Simulation summary

Calculations on Mg5CaP4 (P-3m1) (300 K) with r2SCAN yield a frequency at 50% cumulative lattice thermal conductivity of 90 cm⁻¹ and a frequency at 90% cumulative lattice thermal conductivity of 218 cm⁻¹.

Calculations on SrLiBO3 (P2_1/c) (600 K) with r2SCAN yield a frequency at 50% cumulative lattice thermal conductivity of 61 cm⁻¹ and a frequency at 90% cumulative lattice thermal conductivity of 127 cm⁻¹.

Calculations on M-yttrium tantalate (C2/c) (600 K) with r2SCAN yield a frequency at 50% cumulative lattice thermal conductivity of 75 cm⁻¹ and a frequency at 90% cumulative lattice thermal conductivity of 392 cm⁻¹.

Calculations on GaSe2 (P1) (at 300 K) with r2SCAN+rVV10 yield a frequency at 50% cumulative lattice thermal conductivity of 39 cm⁻¹ and a frequency at 90% cumulative lattice thermal conductivity of 90 cm⁻¹.

Calculations on Cu2ZnSnTe3Se (Cm) (at 300 K) with r2SCAN+rVV10 yield a frequency at 50% cumulative lattice thermal conductivity of 32 cm⁻¹ and a frequency at 90% cumulative lattice thermal conductivity of 70 cm⁻¹.

With r2SCAN, we obtain for Ce4N2Se3 (C2/c) (at 300 K) a frequency at 50% cumulative lattice thermal conductivity of 43 cm⁻¹ and a frequency at 90% cumulative lattice thermal conductivity of 116 cm⁻¹.

With r2SCAN, we obtain for perovskite ErLaO3 (300 K) a frequency at 50% cumulative lattice thermal conductivity of 48 cm⁻¹ and a frequency at 90% cumulative lattice thermal conductivity of 262 cm⁻¹.

With r2SCAN+rVV10, we obtain for Sn3O4 (P21/c) (at 300 K) a frequency at 50% cumulative lattice thermal conductivity of 43 cm⁻¹ and a frequency at 90% cumulative lattice thermal conductivity of 131 cm⁻¹.

With r2SCAN, we obtain for LaGaOS2 (Pca21) (at 600 K) a frequency at 50% cumulative lattice thermal conductivity of 50 cm⁻¹ and a frequency at 90% cumulative lattice thermal conductivity of 166 cm⁻¹.

Calculations on LiNdTi2O6 (Pmc21) (at 300 K) with r2SCAN yield a frequency at 50% cumulative lattice thermal conductivity of 61 cm⁻¹ and a frequency at 90% cumulative lattice thermal conductivity of 220 cm⁻¹.

Calculations on terbium stannate (Fd-3m) (600 K) with r2SCAN yield a frequency at 50% cumulative lattice thermal conductivity of 49 cm⁻¹ and a frequency at 90% cumulative lattice thermal conductivity of 253 cm⁻¹.

Calculations on Ac2SrH4S2 (I4/mmm) (300 K) with r2SCAN yield a frequency at 50% cumulative lattice thermal conductivity of 58 cm⁻¹ and a frequency at 90% cumulative lattice thermal conductivity of 111 cm⁻¹.

Calculations on CrBa2N3 (P-1) (600 K) with r2SCAN yield a frequency at 50% cumulative lattice thermal conductivity of 42 cm⁻¹ and a frequency at 90% cumulative lattice thermal conductivity of 215 cm⁻¹.

Calculations on lithium manganese silicate (Pc) (600 K) with r2SCAN+U yield a frequency at 50% cumulative lattice thermal conductivity of 70 cm⁻¹ and a frequency at 90% cumulative lattice thermal conductivity of 137 cm⁻¹.

With r2SCAN, we obtain for Ba2GeO4 (P21/c) (at 300 K) a frequency at 50% cumulative lattice thermal conductivity of 39 cm⁻¹ and a frequency at 90% cumulative lattice thermal conductivity of 337 cm⁻¹.

With r2SCAN, we obtain for cadmium chromium sulfide thiospinel (300 K) a frequency at 50% cumulative lattice thermal conductivity of 50 cm⁻¹ and a frequency at 90% cumulative lattice thermal conductivity of 163 cm⁻¹.

Calculations on Ta2Mg3O8 (C2/c) (600 K) with r2SCAN yield a frequency at 50% cumulative lattice thermal conductivity of 47 cm⁻¹ and a frequency at 90% cumulative lattice thermal conductivity of 255 cm⁻¹.

Calculations on CaAsP (Pm) (at 600 K) with r2SCAN yield a frequency at 50% cumulative lattice thermal conductivity of 60 cm⁻¹ and a frequency at 90% cumulative lattice thermal conductivity of 148 cm⁻¹.

Calculations on GaScZn3O6 (R3m) (300 K) with r2SCAN yield a frequency at 50% cumulative lattice thermal conductivity of 74 cm⁻¹ and a frequency at 90% cumulative lattice thermal conductivity of 198 cm⁻¹.

Calculations on CaCu2O3 (Pmmn) (at 600 K) with r2SCAN yield a frequency at 50% cumulative lattice thermal conductivity of 77 cm⁻¹ and a frequency at 90% cumulative lattice thermal conductivity of 230 cm⁻¹.

With r2SCAN+U, we obtain for NiMgF4 (I4_1md) (300 K) a frequency at 50% cumulative lattice thermal conductivity of 100 cm⁻¹ and a frequency at 90% cumulative lattice thermal conductivity of 239 cm⁻¹.

Calculations on PaLaN2Te (I4mm) (300 K) with r2SCAN yield a frequency at 50% cumulative lattice thermal conductivity of 74 cm⁻¹ and a frequency at 90% cumulative lattice thermal conductivity of 406 cm⁻¹.

Calculations on Ir3Ca5O12 (P-62m) (300 K) with r2SCAN yield a frequency at 50% cumulative lattice thermal conductivity of 88 cm⁻¹ and a frequency at 90% cumulative lattice thermal conductivity of 211 cm⁻¹.

With r2SCAN, we obtain for Zn2Ge3O8 (C2/m) (300 K) a frequency at 50% cumulative lattice thermal conductivity of 67 cm⁻¹ and a frequency at 90% cumulative lattice thermal conductivity of 191 cm⁻¹.

Calculations on AgGeSiP3 (Cm) (300 K) with r2SCAN yield a frequency at 50% cumulative lattice thermal conductivity of 39 cm⁻¹ and a frequency at 90% cumulative lattice thermal conductivity of 133 cm⁻¹.

With r2SCAN, we obtain for holmium oxide (Ia-3) (600 K) a frequency at 50% cumulative lattice thermal conductivity of 47 cm⁻¹ and a frequency at 90% cumulative lattice thermal conductivity of 118 cm⁻¹.

Calculations on Sc2Pd2O7 (Fd-3m) (300 K) with r2SCAN yield a frequency at 50% cumulative lattice thermal conductivity of 65 cm⁻¹ and a frequency at 90% cumulative lattice thermal conductivity of 159 cm⁻¹.

Calculations on MgCdS2 (Pna21) (at 300 K) with r2SCAN yield a frequency at 50% cumulative lattice thermal conductivity of 32 cm⁻¹ and a frequency at 90% cumulative lattice thermal conductivity of 79 cm⁻¹.

With r2SCAN+rVV10, we obtain for Ba3In2As4 (C2/c) (at 300 K) a frequency at 50% cumulative lattice thermal conductivity of 27 cm⁻¹ and a frequency at 90% cumulative lattice thermal conductivity of 79 cm⁻¹.

Calculations on CuTi2O2(PO4)2 (P21/c) (at 300 K) with r2SCAN yield a frequency at 50% cumulative lattice thermal conductivity of 72 cm⁻¹ and a frequency at 90% cumulative lattice thermal conductivity of 271 cm⁻¹.

With r2SCAN+U, we obtain for Ba2Mo3O10 (C2/m) (at 300 K) a frequency at 50% cumulative lattice thermal conductivity of 47 cm⁻¹ and a frequency at 90% cumulative lattice thermal conductivity of 296 cm⁻¹.

Calculations on AlHf3N (Cmcm) (600 K) with r2SCAN yield a frequency at 50% cumulative lattice thermal conductivity of 84 cm⁻¹ and a frequency at 90% cumulative lattice thermal conductivity of 134 cm⁻¹.